DFT results

ZnCuBa2 in Amm2, orthorhombic | GGA-PBEsol (remark: without LO-TO splitting) | highest-frequency Γ mode without LO–TO splitting: 149 cm^-1